Computed values

AgGa6 (space group P4/mmm)
functional: r²SCAN
density of states at the Fermi energy: 0.33 per eV per atom

MoTa6 (space group #166)
functional: r²SCAN
density of states at the Fermi energy: 1.10 per eV per atom

IO6Sc2 (space group #136)
functional: r²SCAN
density of states at the Fermi energy: 0.33 per eV per atom

Cu6Ga2Mn (space group #12)
functional: r²SCAN
density of states at the Fermi energy: 0.27 per eV per atom

Sr5Pt2Ag (space group I4/mcm)
functional: r²SCAN
density of states at the Fermi energy: 0.62 per eV per atom

Al9Pt2Sr (space group #141)
functional: r²SCAN
density of states at the Fermi energy: 0.32 per eV per atom

CRu2SiTh (space group #63)
functional: r²SCAN
density of states at the Fermi energy: 0.37 per eV per atom

SbY3 (space group #86)
functional: r2SCAN+rVV10
density of states at the Fermi energy: 0.74 per eV per atom